We ran binary-encounter-Bethe (BEB) theory on G0W0 levels//ωB97X-D3(BJ) on gaseous GaH3(CO) (name: carbonyltrihydridogallium) (remark: not checked against measurements) and found that its total ionization cross section at an incident electron energy of 100 eV is 7.14 Å², its total ionization cross section at an incident electron energy of 200 eV is 5.97 Å², its total ionization cross section at an incident electron energy of 500 eV is 3.80 Å² and its total ionization cross section at an incident electron energy of 1000 eV is 2.42 Å². When gaseous TaO2H (name: hydridodioxotantalum) is calculated with binary-encounter-Bethe (BEB) theory on G0W0 levels//ωB97X-D3(BJ) (remark: not checked against measurements), the total ionization cross section at an incident electron energy of 100 eV is 8.55 Å², the total ionization cross section at an incident electron energy of 200 eV is 7.09 Å², the total ionization cross section at an incident electron energy of 500 eV is 4.33 Å² and the total ionization cross section at an incident electron energy of 1000 eV is 2.67 Å². We ran binary-encounter-Bethe (BEB) theory on G0W0 levels//ωB97X-D3(BJ) on gaseous PbF2 (name: lead difluoride) (remark: not checked against measurements; too low, as an outer core shell is left out) and found that its total ionization cross section at an incident electron energy of 100 eV is 6.18 Å², its total ionization cross section at an incident electron energy of 200 eV is 5.31 Å², its total ionization cross section at an incident electron energy of 500 eV is 3.34 Å² and its total ionization cross section at an incident electron energy of 1000 eV is 2.08 Å². We ran binary-encounter-Bethe (BEB) theory on G0W0 levels//ωB97X-D3(BJ) on gaseous ZnF(OH) (name: fluoro(hydroxo)zinc) (remark: not checked against measurements) and found that its total ionization cross section at an incident electron energy of 100 eV is 6.11 Å², its total ionization cross section at an incident electron energy of 200 eV is 5.74 Å², its total ionization cross section at an incident electron energy of 500 eV is 4.00 Å² and its total ionization cross section at an incident electron energy of 1000 eV is 2.64 Å². We ran binary-encounter-Bethe (BEB) theory on G0W0 levels//ωB97X-D3(BJ) on gaseous SnCl3(OCH2CF3) (name: trichloro(2,2,2-trifluoroethoxo)tin) (remark: not checked against measurements) and found that its total ionization cross section at an incident electron energy of 100 eV is 21.0 Å², its total ionization cross section at an incident electron energy of 200 eV is 17.4 Å², its total ionization cross section at an incident electron energy of 500 eV is 10.5 Å² and its total ionization cross section at an incident electron energy of 1000 eV is 6.48 Å². We ran binary-encounter-Bethe (BEB) theory on G0W0 levels//ωB97X-D3(BJ) on gaseous BH(iPr)2 (name: diisopropylborane) (remark: not checked against measurements) and found that its total ionization cross section at an incident electron energy of 100 eV is 19.7 Å², its total ionization cross section at an incident electron energy of 200 eV is 15.4 Å², its total ionization cross section at an incident electron energy of 500 eV is 8.89 Å² and its total ionization cross section at an incident electron energy of 1000 eV is 5.36 Å². When gaseous HfF4(thf) (name: tetrafluoro(tetrahydrofuran)hafnium) is calculated with binary-encounter-Bethe (BEB) theory on G0W0 levels//ωB97X-D3(BJ) (remark: not checked against measurements), the total ionization cross section at an incident electron energy of 100 eV is 19.8 Å², the total ionization cross section at an incident electron energy of 200 eV is 17.2 Å², the total ionization cross section at an incident electron energy of 500 eV is 10.8 Å² and the total ionization cross section at an incident electron energy of 1000 eV is 6.75 Å². We ran binary-encounter-Bethe (BEB) theory on G0W0 levels//ωB97X-D3(BJ) on gaseous NCl2Br (name: bromodichloroamine) (remark: not checked against measurements) and found that its total ionization cross section at an incident electron energy of 100 eV is 12.2 Å², its total ionization cross section at an incident electron energy of 200 eV is 9.41 Å², its total ionization cross section at an incident electron energy of 500 eV is 5.40 Å² and its total ionization cross section at an incident electron energy of 1000 eV is 3.24 Å². We ran binary-encounter-Bethe (BEB) theory on G0W0 levels//ωB97X-D3(BJ) on gaseous Si(SiMe3)Cl3 (name: trichloro(trimethylsilyl)silane) (remark: not checked against measurements) and found that its total ionization cross section at an incident electron energy of 100 eV is 24.8 Å², its total ionization cross section at an incident electron energy of 200 eV is 19.0 Å², its total ionization cross section at an incident electron energy of 500 eV is 10.8 Å² and its total ionization cross section at an incident electron energy of 1000 eV is 6.45 Å². We ran binary-encounter-Bethe (BEB) theory on G0W0 levels//ωB97X-D3(BJ) on gaseous SnCl4(OMe2) (name: tetrachloro(dimethyl ether)tin) (remark: not checked against measurements) and found that its total ionization cross section at an incident electron energy of 100 eV is 23.7 Å², its total ionization cross section at an incident electron energy of 200 eV is 18.5 Å², its total ionization cross section at an incident electron energy of 500 eV is 10.6 Å² and its total ionization cross section at an incident electron energy of 1000 eV is 6.39 Å². When gaseous TaCl4(hfac) (name: tetrachloro(hexafluoroacetylacetonato)tantalum) is calculated with binary-encounter-Bethe (BEB) theory on G0W0 levels//ωB97X-D3(BJ) (remark: not checked against measurements), the total ionization cross section at an incident electron energy of 100 eV is 34.2 Å², the total ionization cross section at an incident electron energy of 200 eV is 28.8 Å², the total ionization cross section at an incident electron energy of 500 eV is 17.8 Å² and the total ionization cross section at an incident electron energy of 1000 eV is 11.1 Å². We ran binary-encounter-Bethe (BEB) theory on Hartree-Fock orbitals with an ωB97M-V threshold on gaseous CrO2(OH)(OiPr) (name: hydroxo(isopropoxo)dioxochromium) (remark: not checked against measurements; its ionization threshold is unsure) and found that its total ionization cross section at an incident electron energy of 100 eV is 15.4 Å², its total ionization cross section at an incident electron energy of 200 eV is 13.2 Å², its total ionization cross section at an incident electron energy of 500 eV is 8.28 Å² and its total ionization cross section at an incident electron energy of 1000 eV is 5.16 Å². We ran binary-encounter-Bethe (BEB) theory on G0W0 levels//ωB97X-D3(BJ) on gaseous RuO2Cl2 (name: dichlorodioxoruthenium) (remark: not checked against measurements) and found that its total ionization cross section at an incident electron energy of 100 eV is 13.8 Å², its total ionization cross section at an incident electron energy of 200 eV is 11.4 Å², its total ionization cross section at an incident electron energy of 500 eV is 6.87 Å² and its total ionization cross section at an incident electron energy of 1000 eV is 4.22 Å². We ran binary-encounter-Bethe (BEB) theory on G0W0 levels//ωB97X-D3(BJ) on gaseous CrO2(OiPr)2 (name: diisopropoxodioxochromium) (remark: not checked against measurements) and found that its total ionization cross section at an incident electron energy of 100 eV is 26.4 Å², its total ionization cross section at an incident electron energy of 200 eV is 21.9 Å², its total ionization cross section at an incident electron energy of 500 eV is 13.4 Å² and its total ionization cross section at an incident electron energy of 1000 eV is 8.24 Å². When gaseous MnO2F (name: fluorodioxomanganese) is calculated with binary-encounter-Bethe (BEB) theory on G0W0 levels//ωB97X-D3(BJ) (remark: not checked against measurements; a ground state's spin is unsure), the total ionization cross section at an incident electron energy of 100 eV is 7.28 Å², the total ionization cross section at an incident electron energy of 200 eV is 6.68 Å², the total ionization cross section at an incident electron energy of 500 eV is 4.45 Å² and the total ionization cross section at an incident electron energy of 1000 eV is 2.85 Å². When gaseous AsH2(OMe) (name: methoxyarsine) is calculated with binary-encounter-Bethe (BEB) theory on G0W0 levels//ωB97X-D3(BJ) (remark: not checked against measurements), the total ionization cross section at an incident electron energy of 100 eV is 9.13 Å², the total ionization cross section at an incident electron energy of 200 eV is 7.18 Å², the total ionization cross section at an incident electron energy of 500 eV is 4.18 Å² and the total ionization cross section at an incident electron energy of 1000 eV is 2.53 Å².